Computed values

BaTiAs2O8 in #147, (0001)-plane biaxial strain: +4.5%; HSE06; strain perpendicular to the (0001) plane: -4.018 %
K2Li2SrP2 in #166, (0001)-plane biaxial strain: -3%; r2SCAN; strain perpendicular to the (0001) plane: 9.779 %
TiSe2 in R-3m, +0.8% biaxial strain in the (0001) plane; r2SCAN+D3(BJ); strain perpendicular to the (0001) plane: -0.386 %
CoNi3GeSi3 in #146, (0001)-plane biaxial strain: +3%; r2SCAN; strain perpendicular to the (0001) plane: -2.869 %
CaGe2P2 in #166, (0001)-plane biaxial strain: +0.8%; r2SCAN; strain perpendicular to the (0001) plane: -0.524 %
Co6NiTa2V2 in #156, (0001)-plane biaxial strain: -1.5%; r2SCAN; strain perpendicular to the (0001) plane: 1.151 %
Na2PtC6N6 in #162, (0001)-plane biaxial strain: +1%; HSE06; strain perpendicular to the (0001) plane: -0.967 %
ε-titanium(II) oxide, (0001)-plane biaxial strain: +0.75%; r2SCAN; strain perpendicular to the (0001) plane: -0.482 %
MgCdZn4O6 in P3, +3% biaxial strain in the (0001) plane; HSE06; strain perpendicular to the (0001) plane: -3.401 %
InGeP in #156, (0001)-plane biaxial strain: +0.75%; HSE06; strain perpendicular to the (0001) plane: -0.286 %
SiP2O6F2 in P-3, -0.75% biaxial strain in the (0001) plane; HSE06+D3; strain perpendicular to the (0001) plane: 1.055 %
ScGe2BiTe5 in #156, (0001)-plane biaxial strain: -1%; r2SCAN+rVV10; strain perpendicular to the (0001) plane: 0.773 %